Simulation summary

Si(111), with one OH on each top Si atom, surface Si atom (bonded to 3 Si, and to C of the adsorbate; 1.6 Å below the adsorbate-free surface's top heavy atom) beside reacted InMe3 (split into C2H7InO (with OH from the slab, with no bond to the surface) and CH3 (on Si)), coverage 0.87 per nm²
functional: HSE06 ΔSCF on r²SCAN+rVV10 geometries
remark: its lab check passed, but had no case like this; an idealized termination; other products may be lower
BE(Si 2p3/2) relative to E_vac of the surface prior to adsorption (single-line experimental calibration): 103.94 eV
Si 2p3/2 CLS relative to the substrate component: 0.15 eV